crystal & space group & case & method & remark & result \\
\hline
Y3IrAg2 & P-3m1 & (10-10) surface, 17.1 Å film & vdW-DF-C09 & - & density of states within about 0.2 eV of the Fermi energy 0.731 states/eV per atom \\
Y$_{2}$MnSe$_{4}$ & Fd$\bar{3}$m & Se$_{\mathrm{i}}^{0}$ defect, 28-atom cell & PBEsol+DMFT & - & largest long-lived d-shell local moment in the paramagnetic state 4.815 μB; largest equal-time local magnetic moment of any d shell 4.835 μB \\
orthorhombic lanthanum indium oxide & - & Se$_{\mathrm{O}}$ defect (4-fold site), 1 in 24 & HSE06 & - & calculated maximum gap around the Fermi energy 3.691 eV; calculated energy gap between occupied and unoccupied states 3.691 eV \\
UFeC$_{2}$ & P4/nmm & Lu$_{\mathrm{U}}$ defect, 1 in 8 & HSE06 & doubtful: it includes the strain energy of another functional's geometry & substitution energy E$_{sub}$ 0.5 eV \\
Mg8YAg4 & C2/m & Li substituting for Mg (12-fold site), 1 in 16 & SevenNet-0 (machine-learned potential) & - & substitution energy E$_{sub}$ 0.0 eV \\
TaMo(110) surface & I4/mmm & 11.2 Å film & r2SCAN & - & WF 4.0 eV \\
Mg$_{3}$LaY$_{2}$Ag$_{3}$ & Amm2 & - & HSE12 & - & density of states within about 0.4 eV of the Fermi energy 0.591 states/eV per atom \\
Ag2SnSSe2 & Cmc21 & (010) surface, 3.6 Å film & PBEsol & - & VBM depth below vacuum 5.1 eV \\